Simulation summary

crystal, system, method, remark, isotropic hyperfine constant A_iso of ¹H [MHz], ¹H A-tensor principal value (smallest by absolute value) [MHz], middle eigenvalue of the ¹H hyperfine matrix (ordered by magnitude) [MHz], ¹H HFCC (largest-magnitude principal component) [MHz]
low-density amorphous InGaZnO4 (4.75 g/cm³), "H atom (neighbours In at 1.84 Å (which has 4 O), Zn at 1.85 Å (4 O); nearest O at 2.60 and 2.61 Å) at an O vacancy holding one H (charge 0; as H on metal; the missing O was bonded to 2 In and 1 Zn; nearest metals In at 2.1 Å, Zn at 2.5 Å, In at 2.5 Å, Zn at 2.6 Å and Zn at 3.7 Å)", HSE06 on r²SCAN geometries, not checked against measurements; a learned potential made the glass; this form is never the stable one in HSE06, 34.9, 30.5, 31.1, 43.1
"amorphous multicomponent oxide with In, Ga and Zn cations in a mole ratio of 1:3:6", "H atom (neighbours Ga at 1.55 Å (which has 3 O); nearest O at 2.40 and 2.58 Å) at an O vacancy holding one H (charge 0; as H on metal; the missing O was bonded to 2 Ga and 1 Zn; nearest metals Ga at 1.7 Å, Zn at 2.0 Å, Ga at 2.3 Å, Zn at 3.2 Å and Ga at 3.3 Å)", LAK on r²SCAN geometries, not checked against measurements; a learned potential made the glass; this form is never the stable one in HSE06, 3.1, 2.0, 2.2, 5.1